Formula, Symmetry, Case, Functional, Remark, Result
orthorhombic VMnIrNi, Pmmm, -, r2SCAN, doubtful, longest distance from Ir to its first shell of neighbours 2.645 Å
orthorhombic Y₂IrSi, Amm2, -2% uniaxial strain parallel to [001], r2SCAN, -, longest distance from Ir to its first shell of neighbours 2.465 Å; mean transverse strain 0.786 %